Computed values

Calculations on Au2BiSb [Pmmn, no. 59] with r2SCAN+rVV10 yield a n(Sb 5s) per atom summed over filled states of 1.9, a centroid of the occupied Sb 5s PDOS (EF = 0) of -9.44 eV, a n(Sb 5p) per atom summed over filled states of 3.4 and a centroid of the occupied Sb 5p PDOS (EF = 0) of -3.65 eV.
Calculations on BaIrCuGa [R3m] with r2SCAN yield a n(Ga 4s) per atom summed over filled states of 1.4, a centroid of the occupied Ga 4s PDOS (EF = 0) of -7.02 eV, a n(Ga 4p) per atom summed over filled states of 2.6 and a centroid of the occupied Ga 4p PDOS (EF = 0) of -3.16 eV.
With r2SCAN+rVV10, we obtain for AgBr2Cl6 [C2/c, no. 15] a n(Ag 4d) per atom summed over filled states of 9.5, a VBM-referenced center of mass of the occupied Ag 4d partial DOS of -3.39 eV, a n(Br 4p) per atom summed over filled states of 4.8, a VBM-referenced center of mass of the occupied Br 4p partial DOS of -2.35 eV, a n(Cl 3p) per atom summed over filled states of 5.2 and a VBM-referenced center of mass of the occupied Cl 3p partial DOS of -2.66 eV.
With r2SCAN, we obtain for La2Pd4CuSi3 [P-4m2, no. 115] a n(La 5d) per atom summed over filled states of 2.1, a centroid of the occupied La 5d PDOS (EF = 0) of -2.57 eV, a n(La 4f) per atom summed over filled states of 0.2, a centroid of the occupied La 4f PDOS (EF = 0) of -2.11 eV, a n(Pd 4d) per atom summed over filled states of 9.2 and a centroid of the occupied Pd 4d PDOS (EF = 0) of -3.76 eV.
With r2SCAN+rVV10, we obtain for C8H28AgBiBr8N4 [P-1, no. 2] a n(Ag 4d) per atom summed over filled states of 9.9, a VBM-referenced center of mass of the occupied Ag 4d partial DOS of -2.42 eV, a n(Bi 6s) per atom summed over filled states of 2.0, a VBM-referenced center of mass of the occupied Bi 6s partial DOS of -10.22 eV, a n(Bi 6p) per atom summed over filled states of 1.7 and a VBM-referenced center of mass of the occupied Bi 6p partial DOS of -4.04 eV.
With r2SCAN, we obtain for strontium tin oxide [P2_1/m, no. 11] a n(Sn 5s) per atom summed over filled states of 0.8, a VBM-referenced center of mass of the occupied Sn 5s partial DOS of -6.10 eV, a n(Sn 5p) per atom summed over filled states of 0.9, a VBM-referenced center of mass of the occupied Sn 5p partial DOS of -2.84 eV, a n(O 2p) per atom summed over filled states of 5.1 and a VBM-referenced center of mass of the occupied O 2p partial DOS of -1.39 eV.
With r2SCAN, we obtain for NiIr [Pmma, no. 51] a n(Ni 3d) per atom summed over filled states of 8.7, a centroid of the occupied Ni 3d PDOS (EF = 0) of -2.20 eV, a n(Ir 5d) per atom summed over filled states of 7.9 and a centroid of the occupied Ir 5d PDOS (EF = 0) of -3.81 eV.
Calculations on Na3PbIn3I8 [R-3m, no. 166] with r2SCAN+rVV10 yield a n(I 5p) per atom summed over filled states of 5.4 and a VBM-referenced center of mass of the occupied I 5p partial DOS of -2.24 eV.